Computed values

crystal, space group, system, functional, remark, result
Nb₃Si₂V₃, No. 155, -, DFT-PBEsol, -, mean density of states in a window of roughly ±0.2 eV centred on E_F 1.410 states/eV per atom
N₅Nb₃Ta₂, No. 187, -, DFT-PBEsol, doubtful, mean density of states in a window of roughly ±0.2 eV centred on E_F 0.081 states/eV per atom
Co₃Fe, No. 123, -1% equibiaxial strain in (001), DFT-PBEsol, -, mean density of states in a window of roughly ±0.2 eV centred on E_F 1.069 states/eV per atom; average Fermi velocity 3.232 10⁵ m/s; spin polarization ratio near the Fermi energy -58.11 %; maximum site-projected spin moment 2.399 μB; strain energy E_s 1.987 meV per atom; mean biaxial stress (tension positive) -3.001 GPa
infinite-layer CaFeO₂, No. 123, -, DFT-PBE, -, mean density of states in a window of roughly ±0.2 eV centred on E_F 0.435 states/eV per atom; average Fermi velocity 3.619 10⁵ m/s; spin polarization ratio near the Fermi energy -63.66 %; maximum site-projected spin moment 2.705 μB